Calculated properties

Calculations on Y4PtIn12 (space group Im-3m, cubic) with r²SCAN yield an imaginary part of the dielectric constant due to interband transitions at 3 eV of 13 and an imaginary part of the dielectric constant due to interband transitions at 5 eV of 7.0.
Calculations on NiRh3In4 (space group I4/mmm, tetragonal) with r²SCAN yield an imaginary part of the dielectric constant due to interband transitions at 3 eV of 9.2 and an imaginary part of the dielectric constant due to interband transitions at 5 eV of 9.6.
Calculations on Zr5Sb (space group C2/m) with r²SCAN yield an imaginary part of the dielectric constant due to interband transitions at 0.5 eV of 78, an imaginary part of the dielectric constant due to interband transitions at 0.75 eV of 59, an imaginary part of the dielectric constant due to interband transitions at 1 eV of 49, an imaginary part of the dielectric constant due to interband transitions at 1.25 eV of 37, an imaginary part of the dielectric constant due to interband transitions at 1.5 eV of 30 and an imaginary part of the dielectric constant due to interband transitions at 2 eV of 20.
Calculations on NpAu2Si2 (space group I4/mmm) with r²SCAN yield an imaginary part of the dielectric constant due to interband transitions at 0.5 eV of 31, an imaginary part of the dielectric constant due to interband transitions at 0.75 eV of 30, an imaginary part of the dielectric constant due to interband transitions at 1 eV of 34, an imaginary part of the dielectric constant due to interband transitions at 1.25 eV of 28, an imaginary part of the dielectric constant due to interband transitions at 1.5 eV of 23 and an imaginary part of the dielectric constant due to interband transitions at 2 eV of 18.
With r2SCAN+rVV10, we obtain for PuSn2Sb (space group P4/mmm, tetragonal) an imaginary part of the dielectric constant due to interband transitions at 3 eV of 16 and an imaginary part of the dielectric constant due to interband transitions at 5 eV of 7.6.
Calculations on La3Pd2Si2N3 (space group I4/mmm, tetragonal) with r²SCAN yield an imaginary part of the dielectric constant due to interband transitions at 3 eV of 6.2 and an imaginary part of the dielectric constant due to interband transitions at 5 eV of 5.9.
Calculations on Sc2CoNiAl4 (space group Amm2, orthorhombic) with r²SCAN yield an imaginary part of the dielectric constant due to interband transitions at 3 eV of 11 and an imaginary part of the dielectric constant due to interband transitions at 5 eV of 9.8.
With r²SCAN, we obtain for Ti2Rh5Ga (space group Pbam, orthorhombic) an imaginary part of the dielectric constant due to interband transitions at 0.5 eV of 65, an imaginary part of the dielectric constant due to interband transitions at 0.75 eV of 42, an imaginary part of the dielectric constant due to interband transitions at 1 eV of 33, an imaginary part of the dielectric constant due to interband transitions at 1.25 eV of 27, an imaginary part of the dielectric constant due to interband transitions at 1.5 eV of 28 and an imaginary part of the dielectric constant due to interband transitions at 2 eV of 37.
Calculations on Sr2IrSi (space group R3m) with r2SCAN+rVV10 yield an imaginary part of the dielectric constant due to interband transitions at 3 eV of 6.2 and an imaginary part of the dielectric constant due to interband transitions at 5 eV of 2.9.
With r²SCAN, we obtain for HfZrSb (space group I4/mmm) an imaginary part of the dielectric constant due to interband transitions at 3 eV of 9.4 and an imaginary part of the dielectric constant due to interband transitions at 5 eV of 12.
Calculations on Ca2Ag7Al12 (space group P-6, hexagonal) with r²SCAN yield an imaginary part of the dielectric constant due to interband transitions at 3 eV of 14 and an imaginary part of the dielectric constant due to interband transitions at 5 eV of 3.2.
Calculations on La2SbP (space group P4/mmm) with r2SCAN+rVV10 yield an imaginary part of the dielectric constant due to interband transitions at 3 eV of 9.7 and an imaginary part of the dielectric constant due to interband transitions at 5 eV of 8.1.
With r²SCAN, we obtain for BaLaAg2 (space group Pmn21, orthorhombic) an imaginary part of the dielectric constant due to interband transitions at 0.5 eV of 61, an imaginary part of the dielectric constant due to interband transitions at 0.75 eV of 50, an imaginary part of the dielectric constant due to interband transitions at 1 eV of 39, an imaginary part of the dielectric constant due to interband transitions at 1.25 eV of 23, an imaginary part of the dielectric constant due to interband transitions at 1.5 eV of 15 and an imaginary part of the dielectric constant due to interband transitions at 2 eV of 10.
Calculations on ScZr2Ru5B2 (space group P4/mbm) with r²SCAN yield an imaginary part of the dielectric constant due to interband transitions at 0.5 eV of 83, an imaginary part of the dielectric constant due to interband transitions at 0.75 eV of 60, an imaginary part of the dielectric constant due to interband transitions at 1 eV of 32, an imaginary part of the dielectric constant due to interband transitions at 1.25 eV of 26, an imaginary part of the dielectric constant due to interband transitions at 1.5 eV of 19 and an imaginary part of the dielectric constant due to interband transitions at 2 eV of 17.
Calculations on LiAg3Ru2O6 (space group C2/m, monoclinic) with r²SCAN yield an imaginary part of the dielectric constant due to interband transitions at 3 eV of 8.0 and an imaginary part of the dielectric constant due to interband transitions at 5 eV of 6.0.
With r²SCAN, we obtain for YMgNi2Ge2 (space group P-3m1, trigonal) an imaginary part of the dielectric constant due to interband transitions at 0.5 eV of 41, an imaginary part of the dielectric constant due to interband transitions at 0.75 eV of 25, an imaginary part of the dielectric constant due to interband transitions at 1 eV of 21, an imaginary part of the dielectric constant due to interband transitions at 1.25 eV of 15, an imaginary part of the dielectric constant due to interband transitions at 1.5 eV of 12 and an imaginary part of the dielectric constant due to interband transitions at 2 eV of 10.
With r²SCAN, we obtain for double perovskite Ba2MgReO6 an imaginary part of the dielectric constant due to interband transitions at 3 eV of 1.2 and an imaginary part of the dielectric constant due to interband transitions at 5 eV of 2.4.
Calculations on Y4ZrCu5 (space group P4/mmm, tetragonal) with r²SCAN yield an imaginary part of the dielectric constant due to interband transitions at 0.5 eV of 84, an imaginary part of the dielectric constant due to interband transitions at 0.75 eV of 53, an imaginary part of the dielectric constant due to interband transitions at 1 eV of 33, an imaginary part of the dielectric constant due to interband transitions at 1.25 eV of 17, an imaginary part of the dielectric constant due to interband transitions at 1.5 eV of 9.6 and an imaginary part of the dielectric constant due to interband transitions at 2 eV of 7.6.
With r²SCAN, we obtain for VCrRhIr (space group Pmmm, orthorhombic) an imaginary part of the dielectric constant due to interband transitions at 3 eV of 25 and an imaginary part of the dielectric constant due to interband transitions at 5 eV of 9.7.
Calculations on Ca2PtSn2 (space group C2/m, monoclinic) with r²SCAN yield an imaginary part of the dielectric constant due to interband transitions at 0.5 eV of 28, an imaginary part of the dielectric constant due to interband transitions at 0.75 eV of 20, an imaginary part of the dielectric constant due to interband transitions at 1 eV of 15, an imaginary part of the dielectric constant due to interband transitions at 1.25 eV of 14, an imaginary part of the dielectric constant due to interband transitions at 1.5 eV of 16 and an imaginary part of the dielectric constant due to interband transitions at 2 eV of 13.
With r²SCAN, we obtain for Ca2Mg15In2 (space group R-3m, rhombohedral) an imaginary part of the dielectric constant due to interband transitions at 3 eV of 4.9 and an imaginary part of the dielectric constant due to interband transitions at 5 eV of 1.3.
With r²SCAN, we obtain for SrYRh2 (space group P4/mmm, tetragonal) an imaginary part of the dielectric constant due to interband transitions at 3 eV of 8.8 and an imaginary part of the dielectric constant due to interband transitions at 5 eV of 8.3.
Calculations on LaY2Ni2B2N3 (space group I4/mmm, tetragonal) with r²SCAN yield an imaginary part of the dielectric constant due to interband transitions at 3 eV of 8.3 and an imaginary part of the dielectric constant due to interband transitions at 5 eV of 5.2.
Calculations on ZrFe5 (space group P6/mmm, hexagonal) with r²SCAN yield an imaginary part of the dielectric constant due to interband transitions at 3 eV of 17 and an imaginary part of the dielectric constant due to interband transitions at 5 eV of 7.6.